r²SCAN+rVV10 predicts that TaN(101̄0) (P6̄m2) on top of NaHF₂(011̄2) (R3̄m) (remark: this method failed a lab check: work of separation) has a work of separation of 0.40 J/m².
r²SCAN+rVV10 gives YSi₂(001) (I4₁/amd) on top of LaCd(100) (Pm3̄m) a work of separation of 2.67 J/m², a shortest distance across of 3.19 Å and a contact potential of 1.57 eV.
r²SCAN+rVV10 predicts that P42/mnm RuO2(101) on P63mc CdSe(10-10) (remark: this method failed a lab check: work of separation) has a work of separation of 0.75 J/m².
r²SCAN+rVV10 gives MgF₂(100) (P4₂/mnm) on top of Ca₄P₂O(001) (I4/mmm) a work of separation of 0.92 J/m², a shortest distance across of 2.15 Å and an interface dipole of 1.55 eV.
r²SCAN+rVV10 predicts that the interface between Cd(0001) and Ni₂B(112) (CuAl2 type) has a work of separation of 2.41 J/m², a work of adhesion (at most twice the metal's surface energy) of 0.92 J/m², a contact angle of 0 degrees and a spacing of 1.71 Å.
r²SCAN+rVV10 predicts that NiSb(101̄0) (P6₃/mmc) on top of Nb₃Te(100) (Pm3̄n) has a work of separation of 2.57 J/m², a shortest distance across of 2.61 Å and a contact potential of 0.97 eV.
r²SCAN+rVV10 predicts that ZnPdF₆(0001) (R3̄) on top of RuP₂(010) (Pnnm) has a work of separation of 3.09 J/m², a shortest distance across of 1.55 Å and an interface dipole of 3.01 eV.
r²SCAN+rVV10 gives CaZn₂P₂(0001) (P3̄m1) on top of ZrO₂(111) (Fm3̄m) a work of separation of 0.56 J/m², a shortest distance across of 2.03 Å and an interface dipole of 0.81 eV.
r²SCAN+rVV10 predicts that Sc(0001) on TiSi2(001) (C49 structure) (remark: this method failed its lab check) has a work of separation of 3.22 J/m², a work of adhesion (at most twice the metal's surface energy) of 3.00 J/m² and a contact angle of 0 degrees.
r²SCAN+rVV10 predicts that Pm-3m YMg(100) on P-421m BaTe3(001) (remark: this method failed a lab check: work of separation) has a work of separation of 2.77 J/m².
r²SCAN+rVV10 gives V₂C(010) (Pbcn) on top of AlN(101̄0) (P6₃mc) (remark: this method failed a lab check: work of separation) a work of separation of 3.52 J/m².
r²SCAN+rVV10 gives P63/m Nb3Te4(10-10) on Fd-3m Si(100) (remark: this method failed a lab check: work of separation) a work of separation of 1.19 J/m².
r²SCAN+rVV10 gives MgO(100) (Fm3̄m) on top of ErNiSb(100) (F4̄3m) a work of separation of 0.81 J/m², a shortest distance across of 2.00 Å and an interface dipole of -1.38 eV.
r²SCAN+rVV10 gives I4/mmm Pt2Si(101) on Im-3m V(110) a work of separation of 4.21 J/m², a shortest distance across of 2.43 Å and a contact potential of 0.07 eV.
r²SCAN+rVV10 predicts that Pm-3m TbMg(100) on Pnma NiGe(001) has a work of separation of 3.14 J/m², a shortest distance across of 2.64 Å and a contact potential of -1.69 eV.
r²SCAN+rVV10 gives Pd(100) (Fm3̄m) on top of PtSn(101̄0) (P6₃/mmc) a work of separation of 3.00 J/m², a shortest distance across of 2.54 Å and a contact potential of 0.65 eV.
r²SCAN+rVV10 gives R-3m Ti5Al2C3(0001) on P63mc CdS(10-10) (remark: this method failed a lab check: work of separation) a work of separation of 2.62 J/m².
r²SCAN+rVV10 predicts that I4/mmm NbPd3(001) on Pbca PdS2(001) (remark: this method failed a lab check: work of separation) has a work of separation of 2.38 J/m².
r²SCAN+rVV10 gives P63/mmc Zr2N2S(0001) on P4/nmm BaHCl(001) a work of separation of 0.41 J/m², a shortest distance across of 2.78 Å and an interface dipole of 0.34 eV.
r²SCAN+rVV10 predicts that HfO₂(001) (P4₂/nmc) on top of Ge(100) (Fd3̄m) has a work of separation of 0.82 J/m², a shortest distance across of 1.94 Å and an interface dipole of -0.14 eV.
r²SCAN+rVV10 predicts that I222 Ag2BaSnS4(001) on P42/mmc PtS(101) has a work of separation of 0.91 J/m², a shortest distance across of 2.33 Å and an interface dipole of -0.46 eV.
r²SCAN+rVV10 gives P21/c MoO2(10-1) on Pbca HfO2(011) (remark: this method failed a lab check: work of separation) a work of separation of 1.89 J/m².
r²SCAN+rVV10 predicts that BaSnO₃(100) (Pm3̄m) on top of SnO(001) (P4/nmm) has a work of separation of 0.97 J/m², a shortest distance across of 2.06 Å and an interface dipole of 0.04 eV.
r²SCAN+rVV10 gives Cu₂ZnSnSe₄(100) (I4̄) on top of AlAs(100) (F4̄3m) a work of separation of 2.42 J/m², a shortest distance across of 2.35 Å and an interface dipole of -0.14 eV.
r²SCAN+rVV10 gives Cu(100) (Fm3̄m) on top of CuMnAs(001) (P4/nmm) a work of separation of 3.33 J/m², a shortest distance across of 2.36 Å and a contact potential of -0.11 eV.
r²SCAN+rVV10 gives P63/mmc Tc(10-10) on P-3m1 Ag2BaS2(10-11) (remark: this method failed a lab check: work of separation) a work of separation of 1.79 J/m².
r²SCAN+rVV10 gives the interface between Pd(001) and MgTiO₃(101̄4) (ilmenite type) (remark: this method failed a lab check: a work of adhesion's change between two substrates) a work of separation of 1.14 J/m², a work of adhesion (at most twice the metal's surface energy) of 1.14 J/m² and a contact angle of 117 degrees.
r²SCAN+rVV10 predicts that ScPt₃(111) (Pm3̄m) on top of HfO₂(111) (Fm3̄m) (remark: this method failed a lab check: work of separation) has a work of separation of 1.35 J/m².
r²SCAN+rVV10 predicts that Fm-3m Ba2MgWO6(100) on P4/nmm SrTiN2(001) has a work of separation of 3.00 J/m², a shortest distance across of 2.02 Å and an interface dipole of 2.31 eV.
r²SCAN+rVV10 gives AgMg(110) on TiSi(110) (FeB structure) a work of separation of 1.72 J/m², a work of adhesion (at most twice the metal's surface energy) of 1.72 J/m², a contact angle of 55 degrees and a spacing of 1.83 Å.
r²SCAN+rVV10 predicts that SrMg₂Sb₂(0001) (P3̄m1) on top of Ba₂SnO₄(001) (I4/mmm) has a work of separation of 1.01 J/m², a shortest distance across of 1.96 Å and an interface dipole of 2.69 eV.
r²SCAN+rVV10 predicts that Ta(110) (Im3̄m) on top of KPrTe₂(101̄4) (R3̄m) (remark: this method failed a lab check: work of separation) has a work of separation of 1.55 J/m².